Computed values

A surface Si atom (bonded to 3 N; 0.1 Å below the adsorbate-free surface's top heavy atom; one of 2 alike) beside reacted SiH4 (split into SiH3 (on N) and H (on Si)) on bare β-Si3N4(10-10) (coverage 0.76 per nm²) was studied in PBEsol ΔSCF on r2SCAN+rVV10 geometries (remark: its lab check passed, but had no case like this; other products may be lower), where its Si 2p3/2 core-level binding energy (CLBE, from the surface's pre-adsorption vacuum level, aligned to one measured peak) equals 108.27 eV and its binding energy offset of the silicon 2p3/2 photoemission peak from the substrate's own peak equals 1.00 eV.